With PBEsol, we obtain for a neutral platinum vacancy (4-fold site) in orthorhombic ZnPt₃O₆ (#65) (30-atom simulation cell) (remark: doubtful) a total spin moment per cell of 0.150 μ_B and a highest spin moment of any atom of 0.018 μ_B.

With PBE, we obtain for a neutral Cs interstitial in hexagonal CsMgCl3 (P63/mmc) (30-atom cell) a total spin moment per cell of 1 μ_B and a highest spin moment of any atom of 0.136 μ_B.

Calculations on a neutral Mg vacancy in MgCd2PAs (P3m1) (30-atom cell) with WC yield a total spin moment per cell of 0.008 μ_B and a highest spin moment of any atom of 0.001 μ_B.

Calculations on N substituting for O in stishovite (SiO2) (P42/mnm) (under +1% of biaxial strain in the (001) plane, 6.25% N) with r2SCAN yield a total spin moment per cell of 1 μ_B and a highest spin moment of any atom of 0.592 μ_B.

With PBE0, we obtain for a neutral nitrogen vacancy (site 5 of 8) in monoclinic GeSi₂N₄ (#6) (28-atom simulation cell) (remark: doubtful) a total spin moment per cell of 0.250 μ_B and a highest spin moment of any atom of 0.048 μ_B.

Calculations on a neutral silicon vacancy in willemite-II Si₃N₄ (28-atom simulation cell) with LDA yield a total spin moment per cell of 4 μ_B and a highest spin moment of any atom of 0.550 μ_B.

Calculations on a neutral Sc-on-Na antisite in NaScNCl (R3m) (52-atom cell) with LDA yield a total spin moment per cell of 1.999 μ_B and a highest spin moment of any atom of 0.629 μ_B.

Calculations on a phosphorus dopant on an oxygen site in cubic Na₃OCl (#221) (25% P-doped) with mBJ yield a total spin moment per cell of 1 μ_B and a highest spin moment of any atom of 0.459 μ_B.

Calculations on a neutral sulfur vacancy in hexagonal ScTlS₂ (#194) ((0001)-oriented, in-plane biaxial strain of +1%, supercell size 32 atoms) with PBEsol (remark: doubtful) yield a total spin moment per cell of 0.227 μ_B and a highest spin moment of any atom of 0.022 μ_B.

With PBEsol, we obtain for a neutral native oxygen interstitial in paramelaconite (Cu₄O₃) (28-atom simulation cell) (remark: doubtful) a total spin moment per cell of 2.21 μ_B.

With PBEsol, we obtain for a germanium dopant on an aluminum site (site 3 of 6) in triclinic Al₁₁Mn₄ (1 out of 22) a total spin moment per cell of 1 μ_B and a highest spin moment of any atom of 0.865 μ_B.

Calculations on a lead dopant on an aluminum site in orthorhombic AlBN₂ (#26) (1 out of 8) with r2SCAN yield a total spin moment per cell of 1 μ_B and a highest spin moment of any atom of 0.194 μ_B.

Calculations on Pd substituting for Cu in CoCuAl (F-43m) (1 in 8) with PBEsol yield a total spin moment per cell of 6.162 μ_B and a highest spin moment of any atom of 0.963 μ_B.

Calculations on a neutral titanium vacancy in rhombohedral TiSrO₃ (#160) (35-atom simulation cell) with LDA (remark: doubtful) yield a total spin moment per cell of 3.999 μ_B.

Calculations on a tungsten dopant on a tantalum site in orthorhombic Ta₂O₅ (#65) (25% W-doped) with PBEsol (remark: doubtful) yield a total spin moment per cell of 0.306 μ_B and a highest spin moment of any atom of 0.104 μ_B.

Calculations on a neutral P vacancy (next to 1 Ga and 3 In) in In2Ga3P3As2 (Cm) (30-atom cell) with r2SCAN (remark: doubtful) yield a total spin moment per cell of 0.264 μ_B and a highest spin moment of any atom of 0.078 μ_B.